Simulation summary

1. an isolated pair of neutral Ti and Xe atoms, lowest electronic state found, relative to the separate atoms: scalar-relativistic LDA (remark: not checked against measurements) interaction potential at an internuclear distance of 2 Å 3.716 eV, interaction potential at an internuclear distance of 2.2 Å 1.383 eV, interaction potential at an internuclear distance of 2.4 Å 0.326 eV, interaction potential at an internuclear distance of 2.6 Å -0.099 eV, interaction potential at an internuclear distance of 2.8 Å -0.236 eV, interaction potential at an internuclear distance of 3 Å -0.255 eV